compound  symmetry  case  functional  remark  specific surface energy [J/m²]
Mg3VRh4  P4/mmm  (110) surface, 6.5 Å film  PET-OMat-S (machine-learned potential)  -  1.6
(11-20) hexagonal YScCS surface  P63mc  3.5 Å thick  HSE06  -  1.2
(001) orthorhombic BaCuGa2 surface  Cmcm  7.1 Å thick  r²SCAN  -  0.9
(110) cubic Ba2AuCu surface  Fm-3m  5.5 Å thick  r²SCAN  -  0.4
(11-20) trigonal AgInSe2 surface  P3m1  8.6 Å thick  PET-OMat-S (machine-learned potential)  -  0.1
(100) orthorhombic Mg2Cd3S3Se2 surface  Imm2  8.3 Å thick  GGA-PBEsol  -  0.5
Ru3Ir  Pmmn  (100) surface, 4.3 Å film  LDA  doubtful: it includes the strain energy of another functional's geometry  3.3
(100) tetragonal SrAg2GaGe surface  I4mm  9.0 Å thick  MACE-MPA-0 (machine-learned potential)  -  0.7
(001) monoclinic Y4CTe2 surface  C2/m  14.6 Å thick  vdW-DF-cx  doubtful: it includes the strain energy of another functional's geometry  0.7
(100) tetragonal ScZrAl surface  I4mm  11.0 Å thick  r²SCAN  -  1.8
(110) tetragonal MgZr4Cu surface  P4/mmm  8.8 Å thick  HSE06  doubtful: it includes the strain energy of another functional's geometry  1.7
(110) tetragonal ordered Mg0.5Zn0.5Zr2 surface  P4/mmm  8.9 Å thick  HSE06  doubtful: it includes the strain energy of another functional's geometry  1.6